Computed values

r2SCAN run on orthorhombic MgCu2SiTe4 (Pmn21, orthorhombic) finished: E_form = -0.34 eV atom⁻¹
r2SCAN run on Ni5Ge (Cmmm) finished: density of states within about 0.2 eV of the Fermi energy = 0.862 states/eV per atom, spin polarisation of the electronic states near the Fermi level = -55.19 %, max. atomic spin moment m_s = 0.458 μ_B
PBEsol run on tetragonal ordered Hf0.2Zr0.8C (I4/mmm, tetragonal) finished: bulk modulus K = 239 GPa
r2SCAN+rVV10 run on Co21Ga2B6 (Fm-3m), P substituting for B, 1 in 6 finished: density of states within about 0.4 eV of the Fermi energy = 0.894 states/eV per atom, spin polarisation of the electronic states near the Fermi level = -56.08 %, total spin moment m_s of the cell = 25.8 μ_B, max. atomic spin moment m_s = 2.071 μ_B
HSE06+D3 run on PtSSe (C2/m), sheet, 4 layers finished: calculated minimum direct band gap = 1.390 eV
sX-LDA run on monoclinic CsHgFCl2 (P21/m, monoclinic) (remark: doubtful) finished: direction-averaged hole mass m_h (harmonic mean) = 3.562 m0
PBEsol run on Sm2Fe2O3Se2 (I4/mmm) finished: density of states within about 0.2 eV of the Fermi energy = 2.054 states/eV per atom, spin polarisation of the electronic states near the Fermi level = 68.65 %, max. atomic spin moment m_s = 5.080 μ_B
HSE06 run on W2Al, (11-20)-oriented film, film thickness ~13 Å, {110}-oriented with respect to the parent cubic axes, Ge in place of the outermost Al finished: work function Φ = 4.81 eV
SevenNet-l3i5 (machine-learned potential) run on γ-germanium nitride, W dopant on a Ge site (6-fold site), 1 out of 24 finished: ΔE_sub = 1.04 eV
mBEEF run on orthorhombic HfTi2C (Cmmm, orthorhombic), (100)-oriented surface, 6.9 Å thick layer (remark: doubtful: it includes the strain energy of another functional's geometry) finished: E_surf = 1.84 J/m2
LDA run on PdTe2 (P-3m1), I substituting for Te, 16.7% I finished: density of states within about 0.4 eV of the Fermi energy = 0.542 states/eV per atom
PBEsol+DMFT run on SrNiO3 (Pm-3m), neutral Ni vacancy, 40-atom cell finished: highest long-lived on-site d-electron moment in the paramagnetic (PM) phase = 0.204 μ_B, instantaneous d-shell moment (maximum over sites) = 1.267 μ_B
r2SCAN run on RuRhNiAl3 (P4mm) finished: cell length a = 2.980 Å, c-axis length = 8.635 Å
r2SCAN run on PdAuCuSn2 (P3m1), (11-20) surface, 6.6 Å film finished: work function Φ = 4.53 eV
SOGGA run on orthorhombic IrIn2O6 (Pnnm, orthorhombic), neutral In-site vacancy, 36-atom supercell, referenced to the pure elements (remark: doubtful: it includes the strain energy of another functional's geometry) finished: energy of formation = 5.94 eV
PBEsol run on tetragonal Ta4W5 (I4/mmm, tetragonal), (101)-oriented surface, 9.1 Å thick layer finished: work function Φ = 4.05 eV